First-principles data

r²SCAN predicts that a Ga atom (neighbours O at 1.79, 1.81, 1.84 and 1.84 Å; nearest metal In at 2.97 Å; 2.38 Å from the defect) at interstitial H (charge +1; as a hydroxyl; nearest metals Ga at 2.4 Å, Zn at 2.6 Å, Ga at 3.2 Å, In at 3.2 Å and Ga at 3.4 Å) in reduced-density amorphous InGaZnO<sub>4</sub> (ρ = 4.75 g cm⁻³) (remark: such values missed their lab check; a learned potential made the glass; includes a lasting rearrangement of the glass) has a quadrupole interaction constant C_Q of the ⁷¹Ga nucleus of 15.6 MHz and an EFG asymmetry parameter η of 0.77.